| formula | theory | work of separation [J/m²] | minimum distance across the interface d$_{min}$ [Å] | dipole potential step across the interface [eV] |
|---|---|---|---|---|
| zinc selenide (110) covered by sodium bromide (100) | r²SCAN+rVV10 | 0.186 | 2.73 | -0.709 |